First-principles data

amorphous Al2O3 on amorphous InGaZnO4, Al atom (bonded to 3 O at 1.70 to 1.78 Å and 1 F at 1.76 Å; bonded to the added F; 2.0 Å into the amorphous Al2O3 from the interface) at an O vacancy with added H and F (charge +2; 0.1 Å into the amorphous Al2O3 from the interface) in a stack by PBEsol ΔSCF on HSE06 geometries (remark: atoms' shifts narrowly missed their lab check; one small model of the interface; includes a wider rearrangement of the stack; the frozen core made Al's shifts 12% off in test molecules) → Al 2p core-electron binding energy shift (ΔCEBE), zeroed at the interior average of the amorphous Al2O3 film without the defect 0.77 eV, initial-state part of ΔEB(Al 2p) w.r.t. the mean EB of interior sites in amorphous Al2O3 with the defect absent 0.68 eV, final-state term in ΔEB(Al 2p), taking the interior mean of the defect-free amorphous Al2O3 as zero 0.09 eV